Simulation summary

the gas-phase dissociation ScCl2(SMe)⁻ → ScCl(SMe) + Cl⁻ by ωB97M-V//ωB97X-D3(BJ) (remark: not checked against measurements; unsure, as CCSD(T) disagrees) -> dissociation energy at 0 K 3.30 eV
amorphous phase of In-Ga-Zn-O with 4:2:3 cation stoichiometry, In atom (bonded to 5 O; 2.25 Å from the defect) at an O vacancy holding one H (charge +1; as H on metal; the missing O was bonded to 3 In; nearest metals In at 2.0 Å, In at 2.2 Å, In at 2.2 Å, Ga at 3.0 Å and Zn at 3.1 Å) by HSE06 on r2SCAN geometries (remark: such values missed their lab check, which had only other elements; a learned potential made the glass) -> quadrupole coupling C_Q of ¹¹⁵In 229 MHz
Ge, substitutional gallium atom, charge -1, no free-carrier scattering by PBEsol (partly with r2SCAN force constants) + T-matrix and Boltzmann transport (remark: the same calculation in r2SCAN missed its lab check on dopants that give free carriers; the host's gap nearly or wholly closes in this functional) -> lattice thermal conductivity at 300 K (1e17 defects/cm³) 49.9 W/(m K), lattice thermal conductivity at 300 K (1e18 defects/cm³) 49.9 W/(m K), lattice thermal conductivity at 300 K (1e19 defects/cm³) 49.6 W/(m K), lattice thermal conductivity at 300 K (1e20 defects/cm³) 46.9 W/(m K), lattice thermal conductivity at 300 K (1e21 defects/cm³) 35.8 W/(m K)
Ru (P63/mmc), Li in solid solution by optB86b-vdW on r2SCAN geometries (remark: the same calculation in r2SCAN missed its lab check on differences between solutes) -> equilibrium activation energy of diffusion by vacancies, from its most stable site 4.61 eV